1. initially clean Cu(111) with 6.1 F atoms added per nm², recoil ejection of F from the surface, fluorine at the very top of the slab, attached through 3 F–Cu bonds, recoiling perpendicularly outward, 0 K, 0.66 nm² cell: r2SCAN molecular dynamics (remark: not checked against measurements) outward kinetic energy left to the F once it has escaped (estimated after a recoil of 4.32 eV) 0.15 eV, outward kinetic energy left to the F once it has escaped (estimated after a recoil of 5.934 eV) 1.80 eV
2. aminated monoclinic HfO2(001), with 3.8 bridging NH2 and 3.8 bridging OH per nm², then modified (added HF: 5.7 per nm²), recoil ejection of F from the surface, F recoil perpendicular to and away from the surface, site 2.32 Å below the outermost atom, 1 F–Hf surface bond, cell area 1.06 nm², 0 K: r2SCAN molecular dynamics (remark: not checked against measurements; the fragment may still share charge with the slab where its flight was stopped) outward kinetic energy left to the F once it has escaped (estimated after a recoil of 8.616 eV) 0.21 eV